First-principles data

Crystal; Symmetry; Case; Functional; Result; measured
Cs2AgHgCl6; I4/mmm; -; r²SCAN+rVV10; silver electric field gradient (Vzz) -1.16 ×10²¹ V/m²; -
delta-ATH; -; at 300 K; r2SCAN meta-GGA; "lattice thermal conductivity κL 17 W m⁻¹ K⁻¹; lattice thermal conductivity κ_pure of isotopically pure material 17 W m⁻¹ K⁻¹; Cv-weighted anharmonic phonon linewidth as % of frequency 1.2"; Al(OH)3 (gibbsite, P21/c): thermal conductivity = 2.6 W/(m K) (polycrystal, 298 K)
BiSbTe3; P2/m, no. 10; -; HSE06 + SOC; "thermopower S (undoped, best-conducting direction, 900 K) 2 μV K⁻¹; undoped Seebeck coefficient along the second-best conducting direction at 900 K 5 μV K⁻¹"; -
LiBa3Os2O9; P63/mmc; -; r2SCAN meta-GGA; paramagnetic Curie temperature θp 43 K; -
Cl6InNa3; P-31c, no. 163; n-type carriers; r²SCAN + SOC; S at carrier concentration 1e+21 cm⁻³ and T = 900 K -60 μV K⁻¹; -
AgO8PdS2; C2/m, no. 12; at 300 K; r2SCAN meta-GGA; median relaxation time τ of the heat carriers in the direction of maximum thermal conductivity 1.5 ps; -
Sb(0001) coating on MoSi2(110); -; -; r²SCAN+rVV10; adhesion energy Wad (capped at twice the metal's surface energy) 0.72 J/m2; -
ZnInGeAs3; Cm; -; r²SCAN+rVV10; "u_rms(Zn) along a at 298 K 0.114 Å; u_rms(Zn) along b at 298 K 0.113 Å; root mean square atomic displacement (Zn, ∥ c, 298 K) 0.114 Å; u_rms(In) along a at 298 K 0.105 Å; u_rms(In) along b at 298 K 0.111 Å; root mean square atomic displacement (In, ∥ c, 298 K) 0.107 Å"; -